First-principles data

formula  space group  case  method  result
PdTiF6  R-3  transition: Néel  PBE linear response, mean field  mean-field Néel temperature by linear response 62 K
Fe3NiAs4  P21/m  transition: Néel  r2SCAN linear response  mean-field Néel temperature by linear response 1197 K; Curie-Weiss temperature by linear response -676 K